First-principles data

transition-state theory on rev-vdW-DF2//r2SCAN+rVV10 run on amorphous HfO2 surface with an OH density of 6.7 nm⁻², reaction [C2H5O]* + Ru(EtCp)2 → EtCp* + [C2H5O]Ru(EtCp) (Ru(EtCp)2 = bis(ethylcyclopentadienyl)ruthenium) at a full inhibitor layer of ethanol (bound by EtOH + OH* → C2H5O* + H2O; 5.9 per nm²), 1.19 nm² surface unit cell, gas-phase pressure of 10 Pa (remark: not checked against measurements; an inhibitor lifts off the surface, over an unknown barrier; from a constrained structure, not a true saddle; one patch of a glass that a learned potential made; with estimated vibrations) finished: Arrhenius activation energy at 250 °C, relative to the adsorbed state = 4.75 eV, log10 k_fwd (k_fwd in s⁻¹, adsorbed reactant) at 250 °C = -33.3, lg of the reactive collision probability at the surface at 250 °C = -45.7